First-principles data

Crystal & Symmetry & System & Functional & Remark & Result \\
\hline
rhombohedral Ga$_2$ScBN$_4$ & R3m, No. 160 & at the lattice parameters of ScAl$_2$BN$_4$ & HSE06 & - & calculated band gap 3.7 eV \\
hexagonal FeTiSb & P6$_3$mc, No. 186 & - & SevenNet-0 (machine-learned potential) & doubtful: it relaxed to a cell whose proportions differ from the given one's by over 8% & shear modulus (Hill average) 27.39 GPa; Young's modulus (Hill average) 76.62 GPa; elastic constant C11 162.7 GPa; elastic constant C12 132.5 GPa; elastic constant C13 93.30 GPa; elastic constant C33 173.4 GPa \\
tetragonal Al$_2$Cu$_2$PtIrNi$_2$ & P$\bar{4}$m2, No. 115 & - & LAK & - & density of states within about 0.2 eV of the Fermi level 0.529 states/eV per atom \\
YNiCu & Pmma & +2% biaxial strain in the (100) plane & r²SCAN & - & lattice constant a 3.926 Å; lattice constant b 3.776 Å; lattice constant c 7.262 Å; density 6.513 g/cm³; mean distance to the nearest neighbour 2.533 Å; shortest distance from Y to its first shell of neighbours 2.936 Å \\
cubic Fe$_3$Ge & Pm$\bar{3}$m, No. 221 & +3% (001) biaxial strain & PBEsol & - & calculated band gap 0.0 eV \\
Sr2ZrPbO6 & Pmma & - & TPSS & doubtful: it includes the strain energy of another functional's geometry & formation energy -2.6 eV/atom \\
monoclinic AuV$_2$ & C2/m, No. 12 & +0.5% (100) biaxial strain & HISS & - & volume 14 Å³/atom \\
orthorhombic Zn$_4$HgS$_3$Se$_2$ & Imm2, No. 44 & - & PET-OMat-S (machine-learned potential) & - & lowest optical phonon at the zone centre (negative if imaginary) 32.57 cm⁻¹ \\
cubic Sn$_3$P$_4$ & P$\bar{4}$3m, No. 215 & (111) in-plane biaxial strain of +1.6%, no out-of-plane cell relaxation & PBEsol & - & electron effective mass 0.31 m_e \\
monoclinic Zn$_3$Cd$_2$Mg$_3$O$_8$ & Cm, No. 8 & at 12 GPa & PBEsol & - & volume 12 Å³/atom \\
rhombohedral CaSrS$_2$O$_8$ & R$\bar{3}$, No. 148 & - & HSE06+BSE & - & binding energy of the lowest direct exciton 1.141 eV; refractive index at 589 nm with excitons 1.709 \\
orthorhombic HgZnCd$_2$Te$_4$ & Pmm2, No. 25 & - & r²SCAN & - & formation energy -0.5 eV/atom \\